Q: What does PET-OMATPES, in a cluster expansion on structures that the potential relaxed and DFT didn't give for IrNi5Co (Cm) (pair: Co Ni)?
A: The share of antisites at 1000 K by a learned potential's cluster expansion is 83.3 % and the ordering energy by a learned potential's cluster expansion is 1 meV per atom.

Q: What does PET-OMATPES, in a cluster expansion on structures that the potential relaxed and DFT didn't give for Co6TaTi2Ge3 (P-3m1) (pair: Co Ti)?
A: The share of antisites at 1000 K by a learned potential's cluster expansion is 0.0 % and the ordering energy by a learned potential's cluster expansion is 280 meV per atom.